Computed values

rhombohedral lanthanum gallate (R-3c, No. 167), +3.6% axial strain in the [1-100] direction
functional: DFT (LDA)
calculated E_g (direct): 3.450 eV
measured: unstrained LaGaO3 (orthorhombic perovskite, Pnma): band gap 4.4 eV

V2Al (I4/mmm, No. 139)
functional: HSEsol
remark: without LO-TO splitting
highest-frequency Γ mode without LO–TO splitting: 363 1/cm

Li2InGaSe4 (I-42m)
functional: SevenNet-l3i5 (machine-learned potential)
volume per atom: 25.4 Å³/atom

Ga5AlN6 (Cmmm, No. 65), (001) in-plane biaxial strain of +2%, no out-of-plane cell relaxation
functional: r2SCAN+D4
calculated E_g (direct): 1.526 eV

CSi7 (R3m, No. 160)
functional: SevenNet-0 (machine-learned potential)
volume per atom: 17.5 Å³/atom

Sr3Al2As4 (C2/c), +1.5% biaxial strain in the (100) plane
functional: TASK
calculated E_g (direct): 2.337 eV

Ti3Pt3Ge2Si (I-4m2)
functional: TASK
remark: doubtful
electron effective mass: 0.58 m_e

ZrTe2 (zirconium ditelluride) (C2/m, No. 12)
functional: DFT-r2SCAN
incompressibility: 34 GPa

HfC2 (P6/mmm, No. 191)
functional: r2SCAN+SOC
electronic DOS in a window of about ±0.2 eV centered on the Fermi energy: 0.262 states/eV per atom
average band velocity magnitude at E_F: 9.282 10⁵ m/s

HfMnGa (I4mm, No. 107)
functional: PET-OMat-S (machine-learned potential)
formation energy: -0.23 eV/atom

ZnCdP4 (Pc), +4.5% shear strain between [010] and [001]
functional: HISS
calculated VBM–CBM gap: 2.34 eV

Sc2S3 (scandium sesquisulfide) (C2/m, No. 12), ε = -2.25% along [010], all other strain components zero
functional: DFT-PBEsol
remark: doubtful
⟨ε_∞⟩: 8.711
n_avg (long-wavelength limit, mean over directions): 2.951